Computed values

We ran HSEsol on a K2NiF4-type Ca₂SiO₄(100) slab in No. 139 (film thickness 5.3 Å) and found that its computed direct band gap is 3.958 eV.
We ran PBEsol+D4 on a substitutional P impurity at the N site (PN) in Li₂UN₂ in No. 164 (1 in every 18 substituted) and found that its electronic density of states near the Fermi level (within about 0.4 eV) is 0.858 states/eV per atom, its degree of spin polarisation around EF is 51.38 %, its total magnetic moment per cell is 14.79 μB and its maximum local spin moment is 1.264 μB.
We ran r2SCAN+rVV10 on the (100) surface of SnGe2 in C2/m (18.9 Å film, hydrogen-capped) and found that its computed band gap is 0.21 eV.
When a La₂NiGa₆(311) slab in No. 225 (film thickness 10.6 Å) is calculated with HSE06 hybrid DFT, the vacuum work function is 3.73 eV.
We ran DFT (PBEsol) on LaPdAgSn2 in P4/nmm and found that its E_f is -0.70 eV/atom.
When an AgCd₂AlSe₄(100) slab in No. 121 (film thickness 15.0 Å) is calculated with r2SCAN meta-GGA, the surface energy is 0.58 J m⁻².
We ran r2SCAN meta-GGA on the (110) surface of CoPtNi2 in P4mm (7.4 Å film) and found that its net magnetic moment μ is 0.98 μB/atom.
When As substituting for O in AcOH in F-43m (1 in 8) is calculated with PBEsol+SOC, the total magnetic moment per cell is 0.903 μB, the maximum local spin moment is 0.255 μB and the maximum absolute local orbital moment is 0.001 μB.
When the neutral Sc vacancy (VSc) (site 1 of 2) in Sc₃TiN₄ in No. 65 (pure-element reservoirs, 32-atom supercell) is calculated with HSE06 hybrid DFT (remark: doubtful: it includes the strain energy of another functional's geometry), the formation energy is 4.48 eV.
We ran rigid-ion Morse (force field) on Ba2Sr3CaO6 in C2 and found that its volume is 17.6 Å^3/atom.
We ran rVV10 on a substitutional As impurity at the S site (AsS) (site 2 of 6) in Mo₃SnS₆Se₂ in No. 156 (1 in every 18 substituted) and found that its electronic density of states near the Fermi level (within about 0.4 eV) is 0.166 states/eV per atom.
We ran PET-MAD-S 1.6 (machine-learned potential) on ordered In₀.₂₅Al₀.₇₅P₀.₇₅As₀.₂₅ in No. 8 and found that its volume is 22.3 Å^3/atom.
We ran r2SCAN+rVV10 on a substitutional S impurity at the Br site (SBr) (2-fold site) in CsBr₃ in No. 166 (1 in every 24 substituted) and found that its total magnetic moment per cell is 1 μB and its maximum local spin moment is 0.533 μB.
We ran MACE-MPA-0 (machine-learned potential) on ordered RbTe₀.₅Se₀.₅S₂ in No. 1 and found that its volume is 34.0 Å^3/atom.
We ran DFT (PBEsol) on the neutral B interstitial (Bᵢ) in Ti₅Se₈ in No. 12 (26 atoms/cell) and found that its electronic density of states near the Fermi level (within about 0.4 eV) is 0.599 states/eV per atom.
When a CaZrO₃(010) slab in No. 63 (film thickness 20.7 Å) is calculated with HISS, the electron affinity is 1.07 eV.
We ran DFT (PBEsol) on a corundum-type In₂O₃(0001) slab (film thickness 9.7 Å) and found that its surface energy is 1.20 J m⁻².
We ran r2SCAN meta-GGA on Re substituting for Sn in L12 Pt3Sn in Pm-3m (1 in 8) and found that its unit-cell edge length a is 4.020 Å, its avg. dopant–NN distance (12 neighbors) is 2.787 Å and its volume change per atom is -0.738 %.
We ran DFT (PBEsol) on an ordered Cs₀.₅K₀.₅CdSb(112̄0) slab in No. 164 (film thickness 9.6 Å) and found that its surface energy is 0.39 J m⁻².
When NbVF₆ in No. 225 is calculated with DFT (PBEsol) (remark: not the ground state), the electronic density of states near the Fermi level (within about 0.4 eV) is 0.695 states/eV per atom, the degree of spin polarisation around EF is -36.10 % and the maximum local spin moment is 2.052 μB.
We ran r2SCAN+SOC on a La₂Cu₃Ga₆(101̄0) slab in No. 189 (film thickness 19.7 Å) and found that its electronic density of states near the Fermi level (within about 0.2 eV) is 0.562 states/eV per atom.
When a Li₂CaI₄(110) slab in No. 12 (film thickness 8.6 Å) is calculated with DFT-LDA, the ionization potential is 6.65 eV.
We ran HSE06 hybrid DFT on a Sc₂BiTe(112̄0) slab in No. 166 (film thickness 6.2 Å) and found that its electronic density of states near the Fermi level (within about 0.2 eV) is 0.277 states/eV per atom.
When RuIr₄Co₃ in No. 123 is calculated with DFT (PBEsol), the bulk modulus K is 318 GPa.